crystal; symmetry; system; functional; calculated E_g [eV]
SrMg2As2; P-3m1, No. 164; +4.5% [0001] uniaxial strain; GW (G0W0 from PBEsol); 1.98
zinc pyroarsenate (Zn2As2O7); C2/m, No. 12; -; evGW0@r2SCAN; 5.06